We ran HSE06 on r²SCAN geometries on heavily tin-doped GaN (P63mc, 6.25% of the nitrogen replaced, 2.7×10²¹ dopant atoms/cm³) (periodic charge-neutral doping, pristine r2SCAN lattice constants, SOC not included) (remark: not checked against measurements) and found that its share of the conduction band edge on Sn is 0.8 % and its spin splitting of the conduction band edge (minority minus majority) is 0.026 eV.